Computed values

Within PBEsol on HSE06 geometries, the vacancy–Ca complex (V(O)–Ca(Zr)) in monoclinic zirconium dioxide (space group P21/c, no. 14) (charge -1, spin 1/2, on the O site with 3 Zr at a mean 2.09 Å, about C1 symmetry, nucleus: Zr with 6 O at 2.04 to 2.26 Å, with the most spin) (remark: hardly checked against measurements for such a metal; much of the isotropic part may be the PAW potential's error; the isotropic part is numerically unsure by about 3 MHz; the orbital term is left out, and may be large; the isotropic part lacks core polarization) is found to have an isotropic ⁹¹Zr HFCC of -96.6 MHz.

Within RPBE on rescaled rev-vdW-DF2 geometries, outward diffusion of F at the Si-terminated tetragonal MoSi2(112) surface (the most weakly bound atom of an adsorbed layer of 9.7 F atoms/nm² (8 per cell), with the others left on the surface, from its most stable site 2.15 to 4.3 Å deep to that up to 2.15 Å deep) (remark: not checked against measurements; a whole plane shifted sideways, so it may depend on the slab's size; a lower route may have been missed) is found to have an E_a (overall, without ZPE) of 0.53 eV.

Cl on S's site next to Mo on W's site in 2H-WS2 (space group P63/mmc) (2H polytype, at the measured lattice, charge +1, atom: S with 2 W at 2.39 Å and 1 Mo at 2.40 Å, 2.4 Å from the defect) was studied in r²SCAN ΔSCF (remark: such values missed their lab check, which had only other elements), where its S 2p core-level shift relative to the perfect crystal equals 0.46 eV, its S 2p initial-state CLS vs. defect-free bulk equals 0.51 eV and its core-hole screening component of the sulfur 2p XPS chemical shift vs. the defect-free crystal equals -0.05 eV.

The ligand transfer F* + Si(CH3)4 → CH3* + SiF(CH3)3, which hands CH3 to a top Ga atom (originally bonded to 5 F) on GaF3 in the amorphous phase (surface area of 1.39 nm² per cell) was studied in ωB97M-V//r²SCAN+rVV10 (remark: not checked against measurements; one site of one small amorphous model; the product has a lower form), where its overall reaction energy, separated reactants to separated products equals 0.35 eV and its reaction energy of the product desorption step equals 1.37 eV.

InAlP2 (space group P-4m2) in which Zn replaces 6.25% of the Al atoms (6.8×10²⁰ cm⁻³) (ordered alloy, neutral dopants in a periodic supercell, undoped r2SCAN lattice parameters, without SOC) was studied in HSE06 on r²SCAN geometries (remark: not checked against measurements), where its valence-band shift ΔE_v relative to the undoped crystal, aligned at the host cores equals 0.115 eV, its Bloch character retained by the valence band edge equals 97 %, its zinc character of the valence band edge equals 1.3 %, its doping-induced conduction band edge shift (aligned at the host cores) equals 0.068 eV, its remaining spectral weight at the bottom of the conduction band equals 99 % and its Zn contribution to the conduction band minimum equals 0.8 %.

Within r²SCAN+rVV10, an O atom (in C9H21O3Ti; bonded to C and Ti; one of 2 alike) of reacted Ti(OiPr)4 (split into C9H21O3Ti (on Mo and O) and C3H7O (on Mo)) on Mo(110), with half a layer of O in threefold hollows (2×1) (coverage 0.55 per nm²) (remark: other products may be lower) is found to have an O–C bond length of 1.43 Å, an O–Ti bond length of 1.80 Å and a vertical distance above the highest heavy atom of the adsorbate-free surface of 2.7 Å.

Within DFT-LDA, a parallel bilayer of GaS in AbbA BccB stacking (under a vertical pressure of 2 GPa, sites lettered from the bottom, anions in capitals) (remark: not checked against measurements) is found to have a vdW gap d_vdW (atomic plane to atomic plane) of 2.756 Å, an electrostatic potential of the top vacuum region relative to the bottom one of -39.8 mV, an ω_shear (rigid layers) of 25.0 1/cm, a layer-breathing phonon frequency with the layers treated as rigid of 44.8 1/cm and an average electrostatic potential at the top-layer atoms relative to the bottom-layer atoms of -40.7 mV.

A surface Cu atom (bonded to 7 Cu, and to Si of the adsorbate; 0.1 Å above the adsorbate-free surface's top heavy atom; one of 2 alike) beside the adsorbed product of the step SiMe3(NMe2) → SiMe3* + NMe2* on pristine Cu(110) (coverage = 0.93/nm2) was studied in RPBE ΔSCF on r²SCAN+rVV10 geometries (remark: its lab check passed, but had no case like this; the product may have lower forms), where its Cu 2p3/2 core-level binding energy relative to E_F (calibrated against one experimental peak) equals 932.61 eV and its E_B(Cu 2p3/2) − E_B(substrate Cu 2p3/2) equals -0.20 eV.